{"formula": "IrGaO4", "sg": "I4_1md", "xc": "BLYP", "remark": "doubtful: it includes the strain energy of another functional's geometry", "ΔHf [eV per atom]": -1.22}
{"formula": "Cu6Hf2ZrAs6", "sg": "P-31m", "xc": "HSE06", "remark": "doubtful: it includes the strain energy of another functional's geometry", "ΔHf [eV per atom]": -0.58}
{"formula": "MoWRu4Ni4", "sg": "Amm2", "xc": "PBEsol", "ΔHf [eV per atom]": 0.14}
{"formula": "Y3CuPd3Ga4", "sg": "Imm2", "xc": "PBEsol", "ΔHf [eV per atom]": -0.77}
{"formula": "Zr4PdAu", "sg": "P4/mmm", "xc": "r2SCAN", "ΔHf [eV per atom]": -0.48}
{"formula": "K5AuO2Te", "sg": "P4/mmm", "xc": "r2SCAN+rVV10", "remark": "doubtful: it includes the strain energy of another functional's geometry", "ΔHf [eV per atom]": -1.23}
{"formula": "Ca2YLu3O8", "sg": "Cm", "xc": "MACE-MPA-0 (machine-learned potential)", "ΔHf [eV per atom]": -3.55}
{"formula": "MoSi2-type Au2Al", "xc": "PBEsol", "ΔHf [eV per atom]": -0.36, "experiment": "Au2Al (phase not stated): formation enthalpy -25 kcal/mol, or -0.361 eV/atom (298 K)"}